First-principles data

ordered SrRu$_{2}$SiAs$_{0.5}$P$_{0.5}$ [Amm2], -3% uniaxial strain along [010] | DFT-r2SCAN | D(E) averaged from about 0.2 eV below to about 0.2 eV above E$_{F}$ 0.445 states/eV per atom | axial stress under uniaxial loading (tensile positive) -7.572 GPa
Si$_{5}$C [P3m1], at 2 GPa | HSEsol | D(E) averaged from about 0.2 eV below to about 0.2 eV above E$_{F}$ 0.037 states/eV per atom